* SiO2(101) surface (α-cristobalite) bearing 4.9 OH/nm² as single silanols, reaction O-H* + Co(EtCp)2 → O-Co(EtCp)* + EtCpH (first ligand exchange), slab model with a 1.63 nm² lateral cell: transition-state theory on HSE06-D3(BJ)//r2SCAN+rVV10 with a ωB97M-V cluster correction (remark: r2SCAN+rVV10 missed its lab check on barriers; a spin crossing wasn't calculated; its electronic state is in doubt; the products lie above the transition state) log10 of the rate constant of crossing the barrier in s⁻¹ (from the adsorbed state, 100 °C) -4.1, log10 of the rate constant of crossing the barrier in s⁻¹ (from the adsorbed state, 200 °C) -0.6, log10 of the rate constant of crossing the barrier in s⁻¹ (from the adsorbed state, 300 °C) 1.7, log10 of the rate constant of crossing the barrier in s⁻¹ (from the adsorbed state, 400 °C) 3.4
* (0001)-oriented β-Si3N4 covered by NH2 and NH species at respective areal densities of 6.0 and 6.0 per nm², etch step (*N)2(*NH)Si(CH3) + HF(g) + H2O(g) → (*N)2(*NH)SiF + CH4(g) + H2O(g) (HF replacing CH3, with H2O as the proton's relay), simulation box with 1.50 nm² in-plane area: transition-state theory on HSE06-D3(BJ)//r2SCAN+rVV10 with a ωB97M-V cluster correction (remark: r2SCAN+rVV10 missed its lab check on barriers; a proton is already shared or passed in the adsorbed state) log10 of the rate constant of crossing the barrier in s⁻¹ (from the adsorbed state, 25 °C) -23.5
* Ge(100)-(2×1), with one H on each dimer atom, etch step (*Ge)2(*GeH)Ge(NH2) + HCl(g) → (*Ge)2GeCl(NH2) + *GeH2 (HCl breaking the Ge-Ge dimer bond), 1.28 nm² cell: transition-state theory on r2SCAN+rVV10 (remark: this method missed its lab check on barriers; a higher saddle may lie on the way; a proton is already shared or passed in the adsorbed state) log10 of the rate constant of crossing the barrier in s⁻¹ (from the adsorbed state, 25 °C) -13.8, log10 of the rate constant of crossing the barrier in s⁻¹ (from the adsorbed state, 250 °C) -2.1, log10 of the rate constant of crossing the barrier in s⁻¹ (from the adsorbed state, 600 °C) 4.2
* Si(100)-(2×1), with one Cl on each dimer atom, etch step (*Si)SiCl3 + Br(g) → *Si• + SiBrCl3(g) (Br• breaking the last Si-Si back bond; once the site has reacted with 2 Cl2), 1.18 nm² cell: transition-state theory on rev-vdW-DF2//r2SCAN+rVV10 (remark: r2SCAN+rVV10 missed its lab check on barriers; a lower path may exist; includes the strain of a crowded layer; semilocal DFT tends to lower or remove radicals' barriers) log10 of the rate constant of crossing the barrier in s⁻¹ (from the adsorbed state, 25 °C) 5.0, log10 of the rate constant of crossing the barrier in s⁻¹ (from the adsorbed state, 250 °C) 8.2, log10 of the rate constant of crossing the barrier in s⁻¹ (from the adsorbed state, 600 °C) 10.0
* clean (001) surface of silicon with 2×1 periodicity, reaction SnH4(g) → SnH3* + H* (dissociative adsorption) at the two atoms of one dimer (bare Ge and bare Ge), slab model with a 2.36 nm² lateral cell: transition-state theory on HSE06-D3(BJ)//r2SCAN+rVV10 (remark: r2SCAN+rVV10 missed its lab check on barriers) log10 of the rate constant of crossing the barrier in s⁻¹ (from the adsorbed state, 400 °C) 9.1, log10 of the rate constant of crossing the barrier in s⁻¹ (from the adsorbed state, 600 °C) 9.6, log10 of the rate constant of crossing the barrier in s⁻¹ (from the adsorbed state, 800 °C) 10.0, log10 of the rate constant of crossing the barrier in s⁻¹ (from the adsorbed state, 1000 °C) 10.2